{"formula": "Mn5Si3-type Zr5Si3", "xc": "AM05", "density of states within about 0.4 eV of the Fermi level [states/eV per atom]": 0.539}
{"formula": "Mg2AuAg", "sg": "P4/mmm", "case": "Au_Ag^0 center, calculated in a cell of 32 atoms", "xc": "r2SCAN-L", "density of states within about 0.4 eV of the Fermi level [states/eV per atom]": 0.283}
{"formula": "ordered Hf0.5Zr0.5STe", "sg": "C2/m", "xc": "rev-vdW-DF2", "density of states within about 0.4 eV of the Fermi level [states/eV per atom]": 0.325}
{"formula": "Nb3Cr", "sg": "Fm-3m", "case": "Mn_Cr center, 1 out of 8", "xc": "HSE06 hybrid DFT", "density of states within about 0.4 eV of the Fermi level [states/eV per atom]": 0.930}
{"formula": "AgCu4Zn8", "sg": "C2/m", "case": "In substituting for Zn (12-fold site), 1 in 16", "xc": "r2SCAN meta-GGA", "density of states within about 0.4 eV of the Fermi level [states/eV per atom]": 0.174}
{"formula": "NbIrCo4", "sg": "F-43m", "case": "N_i^0 center, calculated in a cell of 24 atoms", "xc": "r2SCAN meta-GGA", "density of states within about 0.4 eV of the Fermi level [states/eV per atom]": 0.872, "spin polarisation near the Fermi level [%]": -51.03, "net spin moment of the cell [μB]": 27.97, "largest spin moment on one atom [μB]": 1.933}
{"formula": "Ti4GaGeN2", "sg": "P-6m2", "case": "Pb_Ga center, 1 out of 4", "xc": "r2SCAN meta-GGA", "density of states within about 0.4 eV of the Fermi level [states/eV per atom]": 0.509}
{"formula": "A15 Nb3Al", "sg": "Pm-3n", "case": "Mg substituting for Nb, 1 in 24", "xc": "r2SCAN+rVV10", "density of states within about 0.4 eV of the Fermi level [states/eV per atom]": 0.979}
{"formula": "VCuAl", "sg": "I4mm", "case": "v_V^0 center, calculated in a cell of 27 atoms", "xc": "HSE12", "density of states within about 0.4 eV of the Fermi level [states/eV per atom]": 0.240}
{"formula": "Sc3AsS2", "sg": "C2/m", "xc": "r2SCAN+SOC", "density of states within about 0.4 eV of the Fermi level [states/eV per atom]": 0.448}
{"formula": "LiBa3Ru2O9", "sg": "P-3m1", "case": "neutral Li interstitial, 30-atom cell", "xc": "r2SCAN+rVV10", "density of states within about 0.4 eV of the Fermi level [states/eV per atom]": 0.567}
{"formula": "rutile VO2", "sg": "P42/mnm", "case": "Ge substituting for O, 1 in 16", "xc": "HSE06 hybrid DFT", "density of states within about 0.4 eV of the Fermi level [states/eV per atom]": 0.000, "net spin moment of the cell [μB]": 12, "largest spin moment on one atom [μB]": 1.618}
{"formula": "Y6GaSn2", "sg": "P-62m", "xc": "SOGGA11", "density of states within about 0.4 eV of the Fermi level [states/eV per atom]": 1.310}
{"formula": "Ca6Au5Cu", "sg": "Cmmm", "case": "Cu_i^0 center, calculated in a cell of 36 atoms", "xc": "WC", "density of states within about 0.4 eV of the Fermi level [states/eV per atom]": 0.612}
{"formula": "ScCoCuIn", "sg": "F-43m", "case": "neutral Cu-on-Sc antisite, 32-atom cell", "xc": "r2SCAN meta-GGA", "density of states within about 0.4 eV of the Fermi level [states/eV per atom]": 0.392, "spin polarisation near the Fermi level [%]": -1.74, "net spin moment of the cell [μB]": 13.35, "largest spin moment on one atom [μB]": 1.794}
{"formula": "RhPdCuIn", "sg": "F-43m", "case": "Zn substituting for In, 12.5% Zn", "xc": "TASK", "density of states within about 0.4 eV of the Fermi level [states/eV per atom]": 0.344}
{"formula": "IrPtCuAl", "sg": "F-43m", "xc": "HSE03", "remark": "doubtful", "density of states within about 0.4 eV of the Fermi level [states/eV per atom]": 0.263}
{"formula": "Ca3Pd2Au", "sg": "Cmmm", "case": "neutral C interstitial, 24-atom cell", "xc": "r2SCAN meta-GGA", "density of states within about 0.4 eV of the Fermi level [states/eV per atom]": 0.391}
{"formula": "Zn2Al3", "sg": "P-3m1", "xc": "r2SCAN meta-GGA", "density of states within about 0.4 eV of the Fermi level [states/eV per atom]": 0.340}
{"formula": "Yb5Ag3", "sg": "Fmmm", "xc": "DFT-LDA", "density of states within about 0.4 eV of the Fermi level [states/eV per atom]": 0.571}
{"formula": "La6AsP2Te3", "sg": "P-1", "xc": "HSE06 hybrid DFT", "density of states within about 0.4 eV of the Fermi level [states/eV per atom]": 0.342}
{"formula": "Ba2IrO6", "sg": "Fm-3m", "xc": "HSE03", "density of states within about 0.4 eV of the Fermi level [states/eV per atom]": 0.566}
{"formula": "Sc4AgZn2In", "sg": "R-3m", "xc": "r2SCAN+SOC", "density of states within about 0.4 eV of the Fermi level [states/eV per atom]": 0.755}
{"formula": "L12 AuCu3", "sg": "Pm-3m", "case": "Li_Cu center, 1 out of 24", "xc": "r2SCAN meta-GGA", "density of states within about 0.4 eV of the Fermi level [states/eV per atom]": 0.282}
{"formula": "AgCu2I4", "sg": "P-42m", "case": "V_I^0 center, calculated in a cell of 28 atoms", "xc": "HSE06 hybrid DFT", "density of states within about 0.4 eV of the Fermi level [states/eV per atom]": 0.541}
{"formula": "SrLa3Ti4O12", "sg": "Pmm2", "xc": "mBEEF", "density of states within about 0.4 eV of the Fermi level [states/eV per atom]": 0.407}
{"formula": "211 MAX phase Ti2AlC", "case": "Sc_Ti center, 6.25% Sc substitution", "xc": "DFT-LDA", "density of states within about 0.4 eV of the Fermi level [states/eV per atom]": 0.447}
{"formula": "LaPd5", "sg": "Cmmm", "xc": "r2SCAN meta-GGA", "density of states within about 0.4 eV of the Fermi level [states/eV per atom]": 0.693}
{"formula": "SrCa2Ga2", "sg": "P4/mbm", "case": "La substituting for Sr, 1 in 6", "xc": "HSEsol", "density of states within about 0.4 eV of the Fermi level [states/eV per atom]": 0.552}
{"formula": "Mg5PdIn", "sg": "P4/mmm", "case": "Ag substituting for In, 1 in 4", "xc": "optB86b-vdW", "density of states within about 0.4 eV of the Fermi level [states/eV per atom]": 0.380}
{"formula": "Au6Ag2Zn3", "sg": "C2/m", "xc": "DFT (PBEsol)", "density of states within about 0.4 eV of the Fermi level [states/eV per atom]": 0.246}
{"formula": "Sc5Hf3N8", "sg": "R-3m", "xc": "optB88-vdW", "density of states within about 0.4 eV of the Fermi level [states/eV per atom]": 0.205}